{"compound": "a regular Si-Si bond with added 2 F near the interface of SiO2 on Si0.75Ge0.25(001) strained to Si", "system": "1.5 Å into the Si0.75Ge0.25 from interface 1", "method": "HISS", "remark": "one site in one model; includes a wider rearrangement of the stack; its depth differs with its charge; not checked against measurements", "energy released on binding 2 free F atoms at constant charge 0 [eV]": 9.11, "dissociation energy into 2 free F atoms, Fermi level at the VBM of Si₀.₇₅Ge₀.₂₅ [eV]": 9.11, "energy to remove 2 F atoms to the free-atom limit, Fermi level at the Si₀.₇₅Ge₀.₂₅ midgap [eV]": 9.11, "energy to remove 2 F atoms to the free-atom limit, Fermi level at the bottom of the Si₀.₇₅Ge₀.₂₅ conduction band [eV]": 9.11}